First-principles data

[ωB97M-V//ωB97X-D3(BJ)] the gas-phase dissociative ionization e⁻ + AsH2(hmds) → AsH(hmds)⁺ + H + 2 e⁻, hmds: bis(trimethylsilyl)amido (remark: not checked against measurements): thermochemical onset at 0 K = 9.47 eV
[HSE06] BN (space group F-43m), interstitial N, net spin 1 μB at charge 0 and 0 μB at charge -1: ΔQ in the one-dimensional configuration coordinate diagram (0/-1) = 0.63 amu^½ Å, max. atomic displacement, 0/-1 = 0.06 Å
[G0W0@r²SCAN + r²SCAN relaxation energies] ferroelectric lithium tantalate (space group R3c, #161), substitutional cerium impurity at the tantalum site (remark: less sure for a partly filled d or f shell; the host's gap is unsure; a doubtful quasiparticle; not converged with the cell's size; not checked against measurements): (+/-) CTL above the VBM = 1.04 eV
[r²SCAN + T-matrix and Boltzmann transport] alpha-Ga2O3 (space group R-3c), B on Ga's site, charge +4, B relaxed off the site, no free-carrier scattering, 1e20 defects/cm³, averaged over directions (remark: this method missed its lab check on dopants that give free carriers; the defect's scattering is probably a little low; rough, as an atom is too loosely held to be harmonic): lattice thermal conductivity κ_L at 300 K for a boundary mean free path of 20 nm = 4.66 W/mK, lattice thermal conductivity κ_L at 300 K for a boundary mean free path of 100 nm = 6.15 W/mK, lattice thermal conductivity κ_L at 300 K for a boundary mean free path of 1000 nm = 7.82 W/mK
[r²SCAN+rVV10] amorphous silicon oxycarbide with 9% C and no H (modelled as Si42C10O64), reaction Si-O + CH3OH → Si-OCH3 + H-O of one molecule with one Si-O bond, at one 1.67 Å bond picked for a low transition state, with the attacked Si bonded to 4 O, and the leaving O to 2 Si at an angle of 133° to the bond, with the molecule beside it, before it reacts (remark: the glass is a bond-switching model; other bonds change too): interatomic distance from the attacked Si center to the leaving-group O = 1.67 Å, distance of the molecule's oxygen atom from the attacked silicon atom = 5.41 Å, O–H distance (O from the molecule, H the transferred atom) = 0.97 Å, d(O_leaving–H_transferred) = 4.77 Å
[self-consistent HSE06 on r²SCAN+rVV10 geometries] Pca2_1 ZrO2(001) ferroelectric capacitor with Ni-terminated NiSi2(001) electrodes under short-circuit boundary conditions, thickness = 8 cation planes, misfit strain applied to the fluorite-type NiSi2 electrodes, abrupt interfaces and a single domain assumed, polarization w.r.t. nonpolar cubic fluorite (remark: the same calculation in HSE06 missed its lab check; the electrode is strained by up to 5.8%; sensitive to the k-mesh; a hybrid is unreliable in the metal): φ_Bp at the interface where P points from the film into the electrode = 2.24 eV
[HSE06 ΔSCF] HfO2-on-SiO2 dielectric stack on the (001) surface of silicon, Si atom (bonded to 3 O at 1.62 to 1.69 Å and 1 Si at 2.38 Å; 1.3 Å from the defect's centre; 1.1 Å into the amorphous SiO2 from the SiO2/HfO2 interface nearest the channel's upper face) at an O vacancy (charge 0; 2.1 Å into the amorphous SiO2 from the SiO2/HfO2 interface nearest the channel's upper face) in a stack (remark: atoms' shifts narrowly missed their lab check; one small model of the interface; the frozen core made Si's shifts 12% too large in test molecules): ΔE_B(Si 2p) relative to the same atom in the defect-free system = -0.67 eV
[binary-encounter-Bethe (BEB) theory on G0W0 levels//ωB97X-D3(BJ)] gaseous AlMeI2, name: diiodo(methyl)aluminium (remark: this method missed its lab check): maximum total electron-impact ionization cross section = 17.2 Å²
[PBEsol on HSE06 geometries] bixbyite indium oxide (space group Ia-3, #206), substitutional beryllium impurity at the indium site, charge 0, spin 1/2, on the In site with 6 O at a mean 2.19 Å, about C1 symmetry, nucleus: In with 6 O at 2.18 to 2.20 Å, 3.7 Å from the atom with the most spin (remark: a lower, rearranged state exists; the isotropic part lacks core polarization): Fermi contact hyperfine parameter a of ¹¹⁵In = -20.8 MHz, b(¹¹⁵In) (A∥ = a + 2b) = -0.62 MHz
[LAK on r²SCAN geometries] In-substituted 3C-SiC (F-43m) at a doping level of 3.0×10²¹ atoms/cm³ (6.25% of C lattice positions), periodic charge-neutral doping, pristine r2SCAN lattice constants, SOC not included (remark: not checked against measurements; the valence band edge is ill-defined): calculated average energy of the lowest majority-spin dopant band in the gap above the VB edge = 1.07 eV, calculated lower edge of the lowest majority-spin in-gap impurity band relative to the VBM = 0.86 eV, calculated upper edge of the lowest impurity band for majority spin in the forbidden gap relative to the valence-band top = 1.54 eV, degree of filling of the lowest majority-spin impurity band in the forbidden gap = 100 %, share on In of the lowest majority-spin impurity band in the gap = 32 %, percentage of the lowest majority-spin in-gap impurity band on the neighbors of In = 27 %
[HSE06 on r²SCAN geometries] amorphous In-Ga oxide (In:Ga = 1:1), O atom (bonded to 4 In; to 3 In without the defect; 3.10 Å from the defect) at an O vacancy (charge 0; the missing O was bonded to 2 In and 1 Ga; nearest metals Ga at 1.6 Å, In at 2.0 Å, In at 2.3 Å, In at 3.6 Å and In at 3.7 Å) (remark: such values missed their lab check; a learned potential made the glass): C_Q(¹⁷O) = 3.69 MHz
[r²SCAN+rVV10] one Re atom on free-standing monolayer 1T-HfS2 with one S vacancy in the upper face, where it lands from below (remark: this method missed its lab check): height above the mid-plane of the sheet = -1.68 Å
[PBEsol] Nb_4 cluster on β-Si3N4(10-10) with 4.5 NH2 and 4.5 NH groups per nm², without surface reaction (remark: the same calculation in r2SCAN+rVV10 missed its lab check; may include a change of the surface itself; rests on an intact structure that is metastable against reacting with the surface; the flat form isn't level): total energy difference, heaped or upright configuration minus flat-lying configuration = -0.41 eV
[RPBE] S diffusion along the Σ27 (115)[1-10] symmetric tilt grain boundary in fcc Cu (remark: the same calculation in r2SCAN missed its lab check): segregation energy from the Cu lattice interior, most stable bulk site as reference (negative = stable segregation) = -0.27 eV
[HSE06] hexagonal La2O3 (space group P-3m1), Y on La's site next to Y on La's site, charge +1, spin 1/2, about Cs symmetry, nucleus: La with 7 O at 2.35 to 2.74 Å, 4.76 Å from the atom with the most spin (remark: the isotropic part lacks core polarization): ¹³⁹La isotropic hyperfine coupling constant = 8.80 MHz, anisotropic ¹³⁹La hyperfine coupling constant b (A∥ = a + 2b) = 4.61 MHz
[rev-vdW-DF2] reaction CH3OH* → CH3* + OH* on Ru(0001) precovered with 3.1 Me-amd per nm², 1.59 nm² cell, Me-amd: N,N'-dimethylacetamidinate (remark: not checked against measurements): reaction energy for separately adsorbed reactants and products = -0.78 eV
[optB86b-vdW on r²SCAN geometries] hexagonal vanadium nitride (VN) (space group P-6m2, #187), vacancy-mediated gallium diffusion, substitutional on the V site, paired with a V vacancy, chemical potentials limited by the elemental phases or spontaneous vacancy formation, competing compounds neglected (remark: the same calculation in r2SCAN missed its lab check; a structure wasn't relaxed in its final electronic state; diffusion in real samples may be far faster): diffusion activation energy at the equilibrium vacancy concentration under V-rich conditions = 6.79 eV, diffusion activation energy at the equilibrium vacancy concentration under N-rich conditions = 4.06 eV
[LAK on r²SCAN geometries] amorphous In-Zn oxide (In:Zn = 5:1), In atom (bonded to 5 O at 2.10 to 2.14 Å), defect-free, quenched sample 7 (remark: such values missed their lab check, which had only other elements; a learned potential made the glass): C_Q(¹¹⁵In) = 279 MHz
[PBEsol on r²SCAN geometries] cubic nickel monoaluminide (NiAl) (space group Pm-3m, #221), lanthanum impurity atoms dissolved, chemical potentials bounded by the elemental phases or spontaneous vacancy formation, competing compounds not considered (remark: the same calculation in r2SCAN missed its lab check; this route is in doubt): equilibrium E_a for Al-vacancy-assisted diffusion from the ground-state site, Ni-rich = 2.14 eV, activation energy for Al-vacancy-mediated diffusion at equilibrium under Al-rich conditions, referenced to the most stable site = 3.26 eV
[rev-vdW-DF2] amorphous HfO2 with a surface OH density of 6.7 nm⁻², band of the O-H stretch of OH bonded to two Hf (2 modes per cell) at the reacting site after the step O-H* + O-HfCl3* → (O)2HfCl2* + HCl (earlier: HfCl4 binds at O-H and loses Cl as HCl), cell area 1.2 nm² (remark: such values missed their lab check in r2SCAN+rVV10; one small patch, and a learned potential made the glass; the product may have lower forms): intensity-weighted ⟨ν̃_harm⟩ = 3653 cm⁻¹
[HSE06] cassiterite (tin dioxide), substitutional technetium impurity at the tin site, charge +1, spin 1, about C2h symmetry, nucleus: O with 1 Tc at 1.95 Å and 2 Sn at 2.14 Å, 1.95 Å from the atom with the most spin, mean of 2 alike: Fermi contact hyperfine coupling a_iso of ¹⁷O = 2.88 MHz, anisotropic part b of the ¹⁷O hyperfine interaction (A∥ = a_iso + 2b) = -3.45 MHz, ¹⁷O quadrupolar coupling constant C_Q = 3.55 MHz, quadrupolar asymmetry parameter η_Q = 0.60, Voronoi spin population of the atom = 0.005 electrons, N_s↑ − N_s↓ in the atom's PAW sphere = -0.001 electrons
[PBEsol on HSE06 geometries] silicon (Si), substitutional chlorine dopant, charge 0, spin 1/2, about C1 symmetry, nucleus: Cl with 1 Si at 2.15 Å, part of the defect, 3.02 Å from the atom with the most spin (remark: may be spin-contaminated; the isotropic part lacks core polarization; in a test radical the isotropic part was over 25% off the all-electron value): isotropic part of the ³⁵Cl hyperfine interaction = 7.39 MHz, anisotropic ³⁵Cl hyperfine parameter b (A∥ = a + 2b) = 3.02 MHz
[optB88-vdW on rev-vdW-DF2 geometries] bare Re(0001), ordered monolayer of the thiol C4H10S (R-SH → RS* + ½ H2, R = butyl) (remark: not checked against measurements; a small difference, which magnifies errors): incremental reaction energy per added molecule (3.81 → 4.36 nm⁻², negative if exothermic) = -2.6 eV, incremental reaction energy per added molecule (4.36 → 5.08 nm⁻², negative if exothermic) = -2.0 eV
[optB88-vdW//rev-vdW-DF2] the reaction Ti(N(CH3)2)3(Cp)* → Ti(N(CH3)2)3* + (Cp)* on Si-terminated C54-TiSi2(111) precovered with 13.2 H per nm², 1.82 nm² cell (remark: the same calculation in rev-vdW-DF2 missed its lab check on clean surfaces' barriers; the surface itself rearranges; counts from the reactant's rearranged layer; the top may be too high, as its layer is in a higher form than the reactant's; the search may have missed a lower arrangement of the layer; may include a further rebuilding of the surface; it binds differently on the clean surface): transition-state destabilisation relative to the clean surface, both energies referenced to the gas (positive = less stable) = 1.01 eV